Calculated properties

Q: What does RPBE//rev-vdW-DF2 give for breakdown of CHCHCCO already adsorbed on iridium (100) into CHCHC* and CO*?
A: The ETS − EIS, with the adsorbed reactant as initial state is 0.45 eV.

Task: estimate the LAK on r²SCAN geometries result for a Ga atom (neighbours O at 1.80, 1.87 and 1.94 Å; H at 1.61 Å; nearest metal Ga at 3.19 Å; 1.61 Å from the defect) at an O vacancy holding two H (charge +2; as one H on metal and a hydroxyl; the missing O was bonded to 2 Ga and 1 Zn; nearest metals Ga at 1.8 Å, Zn at 2.2 Å, Ga at 2.9 Å, Zn at 3.1 Å and Ga at 3.2 Å) in Ga-Zn-O in the amorphous phase (Ga:Zn at. ratio 1:1) (remark: such values missed their lab check; a learned potential made the glass).
Answer: ⁷¹Ga C_Q 15.6 MHz and electric-field-gradient (EFG) asymmetry η 0.80

Q: What does RPBE on rescaled r²SCAN geometries give for cleavage on the (111) plane of CoAl (Pm-3m) (cut between atomic planes 0.81 Å apart, with Al outermost on one side and Co on the other) (remark: not checked against measurements; alternating moments, which are left out, would lower it)?
A: The unrelaxed cleavage energy (total for both faces) is 5.17 J/m^2 and the critical stress σc for rigid cleavage, estimated at the r²SCAN peak-stress opening is 31.5 GPa.

Q: What does r²SCAN on HSE06 geometries give for Ir incorporated on the Zr sublattice (IrZr) in monoclinic zirconium dioxide (charge +1, spin 1, about C1 symmetry, nucleus: Zr with 7 O at 2.04 to 2.27 Å, 3.21 Å from the atom with the most spin) (remark: the ground state is unsure)?
A: The Voronoi atomic spin population ρ is 0.003 electrons.

Q: What does r²SCAN+rVV10 give for polar o-HfO2 co-doped on the cation sublattice with Ca (3.12%) and Mo (3.12%) (zero stress, one Hf30CaMoO64 special quasirandom structure (SQS))?
A: The average Z*_Born(Ca) is 2.59 e, the average Z*_Born(Hf) is 5.22 e, the average Z*_Born(Mo) is 6.33 e and the average Z*_Born(O) is -2.59 e.

Q: What does r²SCAN ΔSCF on r²SCAN+rVV10 geometries give for an N atom (in C6H18N3Ti; bonded to 2 C and Ti; accepting an H bond from O; one of 3 alike) of the adsorbed product of the step O-H* + Ti(NMe2)4 → O-Ti(NMe2)3* + HNMe2 on (0001) face of hexagonal-phase La2O3 after hydroxylation, with OH at an areal density of 10.0 nm⁻² (θ = 0.83 nm⁻²) (remark: its lab check passed, but had no case like this; one of several forms of this termination; the surface is metastable, as it has a lower form; the product may have lower forms; a little less sure, as it converged slowly)?
A: The N 1s binding energy (referenced to the vacuum level of the adsorbate-free surface, calibrated to one measured line) is 401.26 eV.

Task: estimate the ωB97M-V/SMD//B3LYP-D4 result for the first transition state in the aqueous cleavage of the Si-Ge bond of SiF3-Ge(GeH3)3 (a cluster model of SiGe) by water (3 further explicit waters, in pure water, associative path; at this point: Si-O forms and H transfer).
Answer: Wiberg bond index of the Si–Ge bond to the leaving group 0.88, IAO net charge q(Si) of the central atom 1.72 e, IAO charge on the leaving Ge -0.22 e and WBI(Si–O, forming) 0.25

Task: estimate the harmonic transition-state theory on RPBE//rev-vdW-DF2 result for *CHNH2 → *NH2 + *CH on the Al-terminated (100) facet of NiAl.
Answer: log₁₀ of the forward rate constant kf (s⁻¹) at 200 °C 5.4, log₁₀ of the forward rate constant kf (s⁻¹) at 300 °C 6.9, log₁₀ of the forward rate constant kf (s⁻¹) at 400 °C 8.0 and log₁₀(k_−1/s⁻¹), reverse step, per site with θ = 1 for each reacting adsorbate, T = 300 °C -6.8